| formula | space group | system | functional | result |
|---|---|---|---|---|
| Zr2Co2Ni | Immm, no. 71 | biaxial ε∥ = -0.8%, (001) plane | r2SCAN | average volume per atom 14.8 A^3/atom |
| Sc4IrAu2Zn | R-3m, no. 166 | - | LDA | density of states within about 0.2 eV of the Fermi energy 0.736 states/eV per atom |
| ordered CdS0.5Te0.5 | Pmc2_1, no. 26 | - | vdW-DF3-opt2 | calculated electronic band gap 0.44 eV |
| URuGa5 | P4/mmm, no. 123 | +0.8% [001] uniaxial strain | PET-OMat-S (machine-learned potential) | strain energy 0.356 meV atom⁻¹; tension-positive uniaxial stress 0.762 GPa |